We ran MACE-MPA-0 (machine-learned potential) on Ni substituting for Co in Ir3Co (space group P-6m2) (1 in 9) and found that its substitution energy is 0.01 eV.
When Al substituting for B in SrB2F8 (space group C2/m) (1 in 8) is calculated with DFT (r2SCAN), the calculated widest gap near the Fermi level is 8.830 eV and the calculated gap between filled and empty levels is 8.830 eV.
We ran hybrid DFT (HSE06) on iridium incorporated on the titanium sublattice (Ir$_{Ti}$) in karrooite (magnesium dititanate) (space group Cmcm) (1 out of 12) and found that its lattice constant a is 3.732 Å, its lattice constant b is 9.712 Å, its lattice constant c is 10.01 Å, its mean distance from the doped site to its 6 nearest neighbours is 1.997 Å and its change in volume per atom is 0.557 %.
We ran DFT (LDA) on tetragonal CaRu$_{2}$BSn$_{2}$ (space group P4/mmm) and found that its volume is 17.6 Å³ per atom.
When nickel incorporated on the zinc sublattice (Ni$_{Zn}$) in monoclinic La$_{3}$Pt$_{4}$Zn$_{4}$ (space group C2/m) (1 out of 12) is calculated with N12 (remark: doubtful: it includes the strain energy of another functional's geometry), the substitution energy is 0.50 eV.
When tetragonal Cu$_{2}$CdSiS$_{4}$ (space group I$\bar{4}$2m) is calculated with DFT (PBEsol), the elastic Debye temperature is 334.2 K.
When Ag substituting for Zn (site 3 of 3) in Ca2Zn4Ga3Si (space group P-4m2) (1 in 12) is calculated with DFT (PBEsol), the substitution energy is 0.13 eV.
When tetragonal Ta$_{2}$Al (space group I4/mcm) is calculated with DFT (PBEsol), the volume is 16.8 Å³ per atom.
We ran DFT (r2SCAN) on lead incorporated on the aluminum sublattice (Pb$_{Al}$) (next to 8 Al and 6 Mo) in tetragonal Mo$_{4}$Al$_{3}$ (space group I4/mmm) (1 out of 15) and found that its lattice constant a is 3.249 Å, its lattice constant c is 20.61 Å, its mean distance from the doped site to its 14 nearest neighbours is 2.987 Å and its change in volume per atom is 1.607 %.
We ran MACE-MPA-0 (machine-learned potential) on a (11$\bar{2}$0)-oriented surface of rhombohedral Ga$_{3}$B$_{2}$NP$_{4}$ (space group R3m) (5.2 Å thick film) and found that its surface energy is 0.56 J/m².
When tetragonal ScMnSi (space group P4/nmm) is calculated with SevenNet-l3i5 (machine-learned potential), the volume is 16.3 Å³ per atom.
When InTeS (space group P21/c) is calculated with DFT (PBEsol), the shear modulus (Hill average) is 14.85 GPa, the Young's modulus (Hill average) is 39.24 GPa, the Poisson's ratio (Hill average) is 0.321, the longitudinal speed of sound in a polycrystal is 3.172 km/s, the transverse speed of sound in a polycrystal is 1.627 km/s and the elastic Debye temperature is 180.7 K.